First-principles data

[PBEsol] Cs2AgGaCl6 [P4/mmm]: atomic volume = 26.5 Å^3/atom